RuNO2F6 (Cmmm) (P = 6 GPa) was studied in PBEsol+SOC, where its magnitude of the largest atomic orbital magnetic moment equals 0.039 μ_B.
FeMn5 (Cmmm) was studied in PBEsol+SOC, where its magnitude of the largest atomic orbital magnetic moment equals 0.004 μ_B.
ReNb2ZrS8 (P3m1) (+1.6% (0001) biaxial strain) was studied in r²SCAN+SOC, where its magnitude of the largest atomic orbital magnetic moment equals 0.016 μ_B.
V5ZrO3 (P31m) (using the ZrAg5O3 cell parameters) was studied in optB88-vdW+SOC, where its magnitude of the largest atomic orbital magnetic moment equals 0.035 μ_B.